Calculations on Ti2RuRhCo2Al2 [P-4m2] with PBEsol+DMFT yield a maximum long-time d-shell magnetic moment in the paramagnetic phase of 0.311 μ_B, a max. instantaneous d moment of 1.549 μ_B and a mass enhancement m*/m of 1.431. With PBEsol+DMFT, we obtain for TiCo2P2 [I4/mmm] (on the lattice of ZrCo2P2) a maximum long-time d-shell magnetic moment in the paramagnetic phase of 0.266 μ_B, a max. instantaneous d moment of 1.648 μ_B and a mass enhancement m*/m of 1.454. With PBEsol+DMFT, we obtain for Ruddlesden–Popper Sr3V2O7 a maximum long-time d-shell magnetic moment in the paramagnetic phase of 0.462 μ_B, a max. instantaneous d moment of 1.576 μ_B and a mass enhancement m*/m of 1.722. Calculations on orthorhombic MnCoSi [Pnma] (uniaxial strain ∥ [010]: -1%) with PBEsol+DMFT yield a maximum long-time d-shell magnetic moment in the paramagnetic phase of 2.901 μ_B and a max. instantaneous d moment of 3.204 μ_B. With PBEsol+DMFT, we obtain for alpha-Ti [P63/mmc] a maximum long-time d-shell magnetic moment in the paramagnetic phase of 0.141 μ_B, a max. instantaneous d moment of 1.679 μ_B and a mass enhancement m*/m of 1.216. With PBEsol+DMFT, we obtain for Pd2MnGa [Fm-3m] a maximum long-time d-shell magnetic moment in the paramagnetic phase of 3.896 μ_B and a max. instantaneous d moment of 3.990 μ_B. With PBEsol+DMFT, we obtain for MoS2 [R-3m] a maximum long-time d-shell magnetic moment in the paramagnetic phase of 0.124 μ_B, a max. instantaneous d moment of 1.762 μ_B and a mass enhancement m*/m of 1.086. Calculations on FeIr3 [Pm-3m] ([110] axis strained by +2.25%, remaining dimensions unchanged) with PBEsol+DMFT yield a maximum long-time d-shell magnetic moment in the paramagnetic phase of 1.023 μ_B, a max. instantaneous d moment of 2.122 μ_B and a mass enhancement m*/m of 1.528. With PBEsol+DMFT, we obtain for antiperovskite FeCo3N (uniaxial strain ∥ [110]: -1.2%) a maximum long-time d-shell magnetic moment in the paramagnetic phase of 2.803 μ_B and a max. instantaneous d moment of 2.926 μ_B. Calculations on Co2Rh3Al4 [Pmmm] with PBEsol+DMFT yield a maximum long-time d-shell magnetic moment in the paramagnetic phase of 1.802 μ_B and a max. instantaneous d moment of 1.986 μ_B. With PBEsol+DMFT, we obtain for zeta phase FeZn13 a maximum long-time d-shell magnetic moment in the paramagnetic phase of 0.314 μ_B, a max. instantaneous d moment of 1.640 μ_B and a mass enhancement m*/m of 1.228. With PBEsol+DMFT, we obtain for Co2HfSi2 [I4/mmm] (uniaxial strain ∥ [110]: +1%) a maximum long-time d-shell magnetic moment in the paramagnetic phase of 0.139 μ_B, a max. instantaneous d moment of 1.349 μ_B and a mass enhancement m*/m of 1.255.